crystal & space group & case & method & remark & result & experiment \\
\hline
M-carbon (C) & C2/m & - & HSE06 hybrid DFT & - & theoretical lowest direct bandgap 5.658 eV & C (diamond, Fd-3m): smallest direct gap 7.4 eV (single crystal, 300 K, type IIa, optical) \\
Cs3KPd2H4 & Amm2 & - & GGA-PBEsol & - & theoretical lowest direct bandgap 1.015 eV & - \\
MgPb$_{4}$SSe$_{4}$ & #87 & +1% biaxial strain in the (001) plane & GLLB-SC & doubtful: the k-points may have missed a band edge, or a crossing of bands & theoretical lowest direct bandgap 1.894 eV & - \\
LaCaPS & R-3m & - & HSE06 hybrid DFT & - & theoretical lowest direct bandgap 2.660 eV & - \\
ordered Cd$_{0.5}$Hg$_{0.25}$Zn$_{0.25}$Te & #8 & - & HSE06 hybrid DFT & - & theoretical lowest direct bandgap 1.130 eV & - \\
LuCuO$_{2}$ & #166 & -2.4% uniaxial strain along [1-100] & HSE06 hybrid DFT & - & theoretical lowest direct bandgap 4.126 eV; energy difference ΔE with respect to the unstrained lattice 4.760 meV per atom; tension-positive uniaxial stress -3.974 GPa & - \\
CsAs4N3O6 & P6/mmm & - & HSE06+D3(BJ) & - & theoretical lowest direct bandgap 4.498 eV; directionally averaged hole effective mass (harmonic mean) 2.072 m_e; optical transition energy (median) 8.961 eV & - \\
ordered Hg$_{0.2}$Zn$_{0.8}$S & #82 & - & DSH & - & theoretical lowest direct bandgap 2.920 eV & - \\
ScAlTa$_{2}$O$_{8}$ & #3 & on the lattice of LuAlTa2O8 & HSE06 hybrid DFT & - & theoretical lowest direct bandgap 5.277 eV; optical transition energy (median) 9.695 eV & - \\
RbBaP & #216 & - & r2SCAN meta-GGA & - & theoretical lowest direct bandgap 1.428 eV & - \\
La$_{2}$SSe$_{2}$ & #12 & - & CAM-B3LYP & - & theoretical lowest direct bandgap 5.561 eV & - \\
K$_{2}$HfPoO$_{6}$ & #225 & - & DSH & - & theoretical lowest direct bandgap 3.126 eV & - \\
epsilon-tellurium(IV) iodide & - & - & PBE0@PBE & - & theoretical lowest direct bandgap 3.099 eV & - \\
KHS (potassium sulfhydrate) & #26 & - & evGW0@r2SCAN & - & theoretical lowest direct bandgap 6.144 eV & - \\
S$_{2}$As$_{2}$O$_{9}$ & #14 & at 2 GPa & HSE06+D3(BJ) & - & theoretical lowest direct bandgap 6.144 eV & - \\
LiNbRhTl & #216 & - & HSE06 hybrid DFT & - & theoretical lowest direct bandgap 1.441 eV; directionally averaged hole effective mass (harmonic mean) 0.343 m_e & - \\